According to LAK on r2SCAN geometries, a Ga atom (bonded to 4 O; 2.80 Å from the defect) at interstitial H (charge -1; as H on metal; nearest metals In at 1.9 Å, In at 2.0 Å, Ga at 2.7 Å, Ga at 2.8 Å and Zn at 3.0 Å) in a-InGaZnO<sub>4</sub> model prepared by cooling at 3 K/ps (remark: such values missed their lab check; a learned potential made the glass; usually not the lowest form at this charge) has a ⁷¹Ga NMR quadrupolar coupling parameter C_Q of 22.9 MHz.